Computed values

DFT (r2SCAN) run on tetragonal (P42/nmc) Hf0.5Zr0.5O2 with La on 6.25% of the cation sites and W on 3.12% of the cation sites, stress-free, one quasi-random Zr15Hf14La2WO64 cell (remark: not checked against measurements) finished: mean electronic dielectric constant = 4.91